DFT results

oxygen vacancy with 2 incorporated fluorine atoms near the interface of amorphous HfO2 on amorphous InGaZnO4, 0.0 Å deep in a-HfO2, measured from interface 1 by r²SCAN (remark: one site in one model; includes a wider rearrangement of the stack; a lower structure may be missing; not checked against measurements) → binding energy (positive if bound) relative to 2 separate atoms of interstitial F 5.5 Å into the amorphous HfO2 (Fermi level at the VBM of amorphous InGaZnO4) -1.08 eV, binding energy (positive if bound) relative to 2 separate atoms of interstitial F 5.5 Å into the amorphous HfO2 (Fermi level at mid-gap of amorphous InGaZnO4) 0.43 eV, binding energy (positive if bound) relative to 2 separate atoms of interstitial F 5.5 Å into the amorphous HfO2 (Fermi level at the CBM of amorphous InGaZnO4) 0.86 eV